DFT results

the reaction CH3Br* → CH3* + Br* on Si-terminated tetragonal WSi2(112) | rev-vdW-DF2 (remark: this method missed its lab check) | reaction barrier measured from the adsorbed reactant: 0.47 eV | saddle-point energy with respect to the gaseous reactant: 0.04 eV
γ-titanium monoaluminide | RPBE + Boltzmann transport (remark: the same calculation in r2SCAN missed its lab check) | electron mean free path λ along a at 295 K, from the ρλ product and the phonon-limited resistivity: 5.16 nm | electron mean free path in the c direction at 295 K, as the ρλ product over the electron-phonon resistivity: 3.56 nm | current-weighted electron mean free path along the a axis at 295 K: 5.53 nm | c-axis electron mean free path at 295 K (current-weighted average): 5.06 nm
bare (100) face of TiN, bis(ethylcyclopentadienyl)ruthenium adsorbed on a full inhibitor layer of 3-hexyne (bound by hexyne → C6H9* + ½ H2; 2.8 per nm²), 1.78 nm² supercell | transition-state theory on optB88-vdW//r2SCAN+rVV10 (remark: not checked against measurements; its electronic state is in doubt; with estimated vibrations) | activation energy for molecular desorption from the Arrhenius equation at 250 °C: 0.81 eV | 150 °C rate constant for desorption as the intact molecule, as log10(k/s⁻¹): 8.6 | 250 °C rate constant for desorption as the intact molecule, as log10(k/s⁻¹): 10.5 | 350 °C rate constant for desorption as the intact molecule, as log10(k/s⁻¹): 11.7
AlCl3 on amorphous Al2O3 bearing 7.2 nm⁻² F, non-dissociative adsorption, θ = 0.90 nm⁻² | HSE06-D3//r2SCAN+rVV10 (remark: not checked against measurements; one small patch, and a learned potential made the glass; counts from the monomer, though the vapour can be largely dimers; the surface is metastable, as it has a lower form; a bond of the surface opens) | energy of adsorption, negative when adsorption is favorable: -2.04 eV
Si-terminated NiSi2(111) slab with adsorbed cyclo[CH(SiI)CHCHCHCH] | rev-vdW-DF2 | minimum Si-Si bond length between adsorbate and surface: 2.40 Å | nearest-neighbour Si_ads–Ni_surf distance: 2.41 Å | nearest-neighbour C_ads–Si_surf distance: 1.97 Å | d(I–Si) in the adsorbate: 2.55 Å | d(Si–C) in the adsorbate: 1.94 Å | largest C-C bond length inside the adsorbate: 1.59 Å
amorphous InGaZnO4, O atom (bonded to 1 In, 1 Ga and 2 Zn; 2.53 Å from the defect) at interstitial H (charge +1; as a hydroxyl; nearest metals Ga at 2.4 Å, Zn at 2.5 Å, Zn at 2.7 Å, Zn at 2.8 Å and Ga at 2.9 Å) | HSE06 on r2SCAN geometries (remark: such values missed their lab check; a learned potential made the glass; includes a lasting rearrangement of the glass) | ¹⁷O quadrupolar coupling constant C_Q: -3.13 MHz
amorphous In-Zn-O with In:Zn = 1:1, In atom (neighbours O at 2.14, 2.22, 2.23, 2.24, 2.26 and 2.29 Å; nearest metal Zn at 2.91 Å; 4.82 Å from the defect) at an O vacancy (charge +1; the missing O was bonded to 1 In and 2 Zn; nearest metals Zn at 1.7 Å, Zn at 1.9 Å, In at 2.4 Å, In at 3.4 Å and Zn at 3.6 Å) | LAK on r2SCAN geometries (remark: not checked against measurements; a learned potential made the glass; it may ionize in a larger cell; the isotropic part lacks core polarization; this form is never the stable one in HSE06) | isotropic hyperfine constant A_iso of ¹¹⁵In: 87.0 MHz | principal value of A(¹¹⁵In) with the smallest magnitude: 87.0 MHz | intermediate-magnitude principal value of the ¹¹⁵In hyperfine tensor: 87.0 MHz | ¹¹⁵In hyperfine coupling tensor principal component (largest in magnitude): 89.0 MHz
F-covered NiAl(110) at a coverage of 4.3 F atoms/nm², starting from the clean surface, removal of one surface atom as AlF3(g), 0.92 nm² surface cell | r2SCAN+rVV10 (remark: not checked against measurements; a rebuilt layer, which a real surface needn't reach; an upper bound) | removal energy at the easiest site found, with any ligands taken from the surface: 2.82 eV